Computed values

In3AuP4 (No. 47) by SCAN => density of states N(E) averaged over approximately E_F ± 0.2 eV 0.341 states/eV per atom
ordered MnSe0.25Te0.75 (No. 99) by vdW-DF-cx (remark: not the ground state) => density of states N(E) averaged over approximately E_F ± 0.2 eV 0.803 states/eV per atom, spin polarization near E_F 58.31 %, highest spin moment of any atom 1.688 μB
NbSe2, sheet by PBEsol => density of states N(E) averaged over approximately E_F ± 0.2 eV 0.866 states/eV per atom
SrHfTe6, sheet, +1% biaxial strain in its plane by PBEsol => density of states N(E) averaged over approximately E_F ± 0.2 eV 0.392 states/eV per atom, energy relative to the unstrained structure 2.829 meV per atom, average in-plane stress σ_2D (+ tensile, − compressive) 1.884 N/m
Ni2Pd2GeSi3 (No. 6) by PBEsol => density of states N(E) averaged over approximately E_F ± 0.2 eV 0.297 states/eV per atom
Ti4MoN5 (No. 166) by PBEsol (remark: doubtful) => density of states N(E) averaged over approximately E_F ± 0.2 eV 0.409 states/eV per atom
SnSb (P6/mmm) by LDA => density of states N(E) averaged over approximately E_F ± 0.2 eV 0.495 states/eV per atom, average v_F 13.84 10⁵ m/s
WMoN2 (P-3m1) by rSCAN => density of states N(E) averaged over approximately E_F ± 0.2 eV 0.422 states/eV per atom, average v_F 7.609 10⁵ m/s